DFT results

ordered Ta0.5Nb0.5C (space group P4/nmm) | MACE-MPA-0 (machine-learned potential) (remark: without LO-TO splitting) | highest zone-center phonon 606 cm-1
Sr4Te3 (space group R-3m) | PET-OMat-S (machine-learned potential) (remark: without LO-TO splitting) | highest zone-center phonon 141 cm-1
LaCuO3 (space group Pbcm) | PBEsol (remark: without LO-TO splitting) | highest zone-center phonon 663 cm-1
Ca2Ag (space group I4/mmm) | PBEsol (remark: without LO-TO splitting) | highest zone-center phonon 176 cm-1
ScPb2BiO6 (space group P21/c) | PBEsol (remark: without LO-TO splitting) | highest zone-center phonon 660 cm-1
Zr3Nb2N5 (space group C2/m) | PBEsol (remark: without LO-TO splitting) | highest zone-center phonon 563 cm-1
VCoSi (space group R-3m) | PBEsol (remark: without LO-TO splitting) | highest zone-center phonon 379 cm-1
Hf2SnS4Se2 (space group Cm) | PET-MAD-S 1.6+D3(BJ) (machine-learned potential) (remark: without LO-TO splitting) | highest zone-center phonon 324 cm-1
Ca2Au2AsSb (space group P3m1) | PBEsol (remark: without LO-TO splitting) | highest zone-center phonon 214 cm-1
CoPt5Cu4 (space group P4/mmm) | EAM (force field) (remark: without LO-TO splitting) | highest zone-center phonon 243 cm-1
HfNbMn2 (space group Fm-3m) | SevenNet-0 (machine-learned potential) (remark: without LO-TO splitting) | highest zone-center phonon 165 cm-1
InAl4P5 (space group I-4) | PBEsol (remark: without LO-TO splitting) | highest zone-center phonon 436 cm-1
Zr4TiZn (space group Cmmm) | PBEsol (remark: without LO-TO splitting) | highest zone-center phonon 221 cm-1
Au3Cu2Zn3 (space group P-62m) | PET-OMat-S (machine-learned potential) (remark: without LO-TO splitting) | highest zone-center phonon 210 cm-1
MgCd3S2Te2 (space group Cm) | PET-MAD-S 1.6+D3(BJ) (machine-learned potential) (remark: without LO-TO splitting) | highest zone-center phonon 342 cm-1
Ti2Pt3Cu3 (space group R32) | PBEsol (remark: without LO-TO splitting) | highest zone-center phonon 299 cm-1
Y4ScSe4 (space group I4/m) | PBEsol (remark: without LO-TO splitting) | highest zone-center phonon 247 cm-1
Sc2Pt2Ga (space group Immm) | PBEsol (remark: without LO-TO splitting) | highest zone-center phonon 251 cm-1
Ca4PdAg (space group P4/mcc) | PBEsol (remark: without LO-TO splitting) | highest zone-center phonon 207 cm-1
Sc6ZnTe2 (space group P-62m) | PBEsol (remark: without LO-TO splitting) | highest zone-center phonon 243 cm-1
Co3Ni3Cu (space group P63/m) | MACE-MPA-0 (machine-learned potential) (remark: without LO-TO splitting) | highest zone-center phonon 272 cm-1
Ca2CdAsSb (space group Cmc21) | PBEsol (remark: without LO-TO splitting) | highest zone-center phonon 221 cm-1
CaCo2SiP (space group I4mm) | PBEsol (remark: without LO-TO splitting) | highest zone-center phonon 393 cm-1
Pd6ZnIn5 (space group C2/m) | PBEsol (remark: doubtful: it relaxed to a cell whose proportions differ from the given one's by over 8%; without LO-TO splitting) | highest zone-center phonon 181 cm-1
V4Ni2P3 (space group Amm2) | PBEsol (remark: without LO-TO splitting) | highest zone-center phonon 457 cm-1
HfTiPt2Se8 (space group C2) | rVV10 (remark: without LO-TO splitting) | highest zone-center phonon 276 cm-1
Ca3SeC3 (space group P-6m2) | MACE-MPA-0 (machine-learned potential) (remark: without LO-TO splitting) | highest zone-center phonon 1570 cm-1
ordered AlAs0.4Sb0.6 (space group Cm) | PET-OMat-S (machine-learned potential) (remark: without LO-TO splitting) | highest zone-center phonon 336 cm-1
HfRu2Si2 (space group I4/mmm) | PET-OMAD-S (machine-learned potential) (remark: without LO-TO splitting) | highest zone-center phonon 506 cm-1
Ca6NiSb2 (space group P-62m) | SevenNet-l3i5 (machine-learned potential) (remark: without LO-TO splitting) | highest zone-center phonon 196 cm-1
ZrPd2Zn2 (space group P4/mbm) | MACE-MPA-0 (machine-learned potential) (remark: without LO-TO splitting) | highest zone-center phonon 232 cm-1
Tl2MnGeCl6 (space group R-3) | PBEsol (remark: not the ground state; without LO-TO splitting) | highest zone-center phonon 268 cm-1